DFT results

Within r2SCAN meta-GGA, Ti3Ag3Au (space group No. 63) (Cmcm order with 44% unlike pairs) (remark: doubtful: it includes the strain energy of another functional's geometry) is found to have an energy relative to the Cmcm order with 56% unlike pairs of -7.548 meV/atom.